First-principles data

(C12H14N2)Br2 (space group P-1, No. 2) was studied in r²SCAN+rVV10, where its energy above hull equals 214 meV/atom, its cohesive energy equals 4.68 eV/atom and its density equals 1.83 g/cm³.
La2N4NaPa (space group Fmm2, No. 42) was studied in r²SCAN, where its hole mass (along c) equals 0.88 m_e, its hole mass (along a) equals 0.95 m_e and its hole mass (along b) equals 8.7 m_e.
Fe3NbO24P6 (space group R3, No. 146) was studied in r²SCAN+U, where its resistivity times mean free path along worst axis equals 353 ×10⁻¹⁶ Ω m² and its spin polarisation of current equals -100 %.
AsLa4S2Sn (space group P2/m, No. 10) was studied in r²SCAN+rVV10, where its formation energy equals -1.89 eV per atom.
Within r²SCAN+U shifted to the HSE06 gap, Ti3TaO8 (space group P1) is found to have a refractive index at long wavelengths of 2.44, an electronic permittivity of 5.94, a refractive index at 589 nm of 2.25, a birefringence at long wavelengths of 0.137, a birefringence at 589 nm of 0.280 and an onset of direct absorption at 1 per μm of 1.50 eV.
In2Pt9Sc (space group P4/mmm, No. 123) was studied in r²SCAN, where its formation energy equals -0.67 eV per atom.
Within r²SCAN+rVV10, MnNa2ScTe4 (space group P2/m, No. 10) is found to have a band centre from the Fermi level (filled shells, Te 5p) of -2.32 eV.
Within r²SCAN shifted to the HSE06 gap, IrK5O6 (space group C2/m, No. 12) is found to have a refractive index at 589 nm (at 40° from c) of 1.57, a refractive index at 589 nm (at 38° from b) of 2.13 and a refractive index at 589 nm (at 45° from a) of 2.44.